Within DFT-HSE06, Sn2Si3 [Imm2] is found to have a volume of 25.5 Å^3/atom.